Compound  Functional  Remark  Thermochemical threshold energy at 0 K [eV]
gas-phase dissociative ionization e⁻ + B(CH2tBu)Cl2 → BCl2⁺ + CH2tBu + 2 e⁻  PBE0-D3(BJ)//ωB97X-D3(BJ)  not checked against measurements  11.69